First-principles data

| Crystal | Case | Theory | Remark | Result |
|---|---|---|---|---|
| t-ZrO<sub>2</sub> (101) slab in vacuum (P42/nmc, 6 cation layers) | bare, 1 Al_Zr + 1 F_O per 45 Å² cell in the top cation layer, hkl on a = 3.6, b = 3.6, c = 5.2 Å | r²SCAN+rVV10 | not checked against measurements; the k-mesh can miss a band edge | IP (surface near the dopants) 7.25 eV; ionization energy at the surface far from the dopants 7.14 eV; E<sub>vac</sub> − E<sub>CBM</sub> at the surface near the dopants 3.00 eV; electron affinity of the far surface 2.89 eV; computed E<sub>g</sub> (counting any surface states) 4.2 eV |
| 5-cation-layer CeO<sub>2</sub>(111) slab (fluorite, Fm-3m) in vacuum | in-plane lattice: relaxed, reference area: as cut, surfaces: bare | r²SCAN+rVV10 | the same calculation in HSE06 missed its lab check; the k-mesh can miss a band edge | IP (bulk VBM, average of both sides) 6.74 eV |
| a free-standing (001) film of 6 cation layers cut from tetragonal (P42/nmc) HfO2 | indexed on a 3.6 × 3.6 × 5.2 Å cell, with 1 × (O replaced by 2 Cl) on each face per 25 Å² cell | HSE06 on r²SCAN+rVV10 geometries | not checked against measurements; it may have no barrier to the lower form; only metastable; the k-mesh can miss a band edge | mean IE of the two faces 8.51 eV; χ (mean of both faces) 4.00 eV |
| vacuum-separated Hf<sub>0.5</sub>Zr<sub>0.5</sub>O<sub>2</sub> (101) slab containing 8 cation planes and constructed from the non-centrosymmetric orthorhombic structure (space group Pca2_1) | c is the polar axis, cation planes alternate between Hf and Zr, in-plane strain -3% (biaxial), nothing adsorbed | HSE06 on r²SCAN+rVV10 geometries | this method missed its lab check; it may have no barrier to the lower form; only metastable; the k-mesh can miss a band edge | ionization energy from the bulk VBM at the positive polar surface 6.16 eV; ionization energy from the bulk VBM at the negative polar surface 8.83 eV |
| unsupported (10-10) nanosheet of 6 cation layers taken from the wurtzite polymorph of ZnO (P6_3mc) | 2 × 1 lateral supercell, no passivation, Ga_Zn ×1 and N_O ×1 per 34 Å² cell, dopants in the mid-slab layers | one-shot HSE06 on r²SCAN+rVV10 orbitals and geometries | not checked against measurements; the k-mesh can miss a band edge | depth of the valence band maximum below the higher of the two surface vacuum levels 7.01 eV; ionization energy of the surface with the lower vacuum level 6.58 eV; electron affinity of the surface with the higher vacuum level 4.73 eV; electron affinity E<sub>ea</sub> of the termination with the lower vacuum energy 4.30 eV; computed E<sub>g</sub> (counting any surface states) 2.3 eV |
| unsupported ultrathin film of rutile-phase TiO<sub>2</sub> (P42/mnm) consisting of 6 cation planes parallel to (110) | 1 La (on Ti) + 1 H (interstitial) per 38 Å² 2×1 cell, clean faces, dopants at the film centre | r²SCAN+rVV10 | not checked against measurements; the k-mesh can miss a band edge | depth of the valence band maximum below the higher of the two surface vacuum levels 7.77 eV; ionization energy of the surface with the lower vacuum level 5.99 eV; electron affinity of the surface with the higher vacuum level 6.75 eV; electron affinity E<sub>ea</sub> of the termination with the lower vacuum energy 4.96 eV; computed E<sub>g</sub> (counting any surface states) 1.0 eV |
| vacuum-separated Hf<sub>0.5</sub>Zr<sub>0.5</sub>O<sub>2</sub> (111) slab containing 6 cation planes and constructed from the non-centrosymmetric orthorhombic structure (space group Pca2_1) | polar axis c, Hf and Zr in alternate planes, with 1 × (OH⁻ added on the positive face and H⁺ added on the negative face), doped with 1 Sr for Hf and 1 O vacancy per 45 Å² cell, dopants in the middle layers | r²SCAN+rVV10 | not checked against measurements; the doped film is only metastable; sensitive to the arrangement of H; the k-mesh can miss a band edge | ionization energy at the positive polar face 6.58 eV; ionisation energy at the polarisation's negative face 4.89 eV; electron affinity of the positive polar surface 3.22 eV; EA of the negatively polarized surface 1.53 eV; computed E<sub>g</sub> (counting any surface states) 3.4 eV |
| a free-standing (100) film of 3 cation layers cut from polar orthorhombic (Pca21) ZrO2 | polar axis c, bare | one-shot HSE06 on r²SCAN+rVV10 orbitals and geometries | not checked against measurements; it may have no barrier to the lower form; only metastable; the k-mesh can miss a band edge | depth of the valence band maximum below the higher of the two surface vacuum levels 8.15 eV; ionization energy of the surface with the lower vacuum level 7.91 eV; electron affinity of the surface with the higher vacuum level 3.32 eV; electron affinity E<sub>ea</sub> of the termination with the lower vacuum energy 3.08 eV |